Computed values

CsTlSn₂Po₆ (space group P1, no. 1)
functional: r²SCAN
E_form: -0.29 eV atom⁻¹

B3 silver bromide
functional: HSEsol
E_form: -0.46 eV atom⁻¹
measured: AgBr (bromargyrite, Fm-3m): formation enthalpy -100.4 kJ/mol (298 K)

RbNiO2 (space group Pna21)
functional: r²SCANh
E_form: -1.31 eV atom⁻¹

LiSrVS₄ (space group I4̄, no. 82)
functional: GGA-PBE
E_form: -1.27 eV atom⁻¹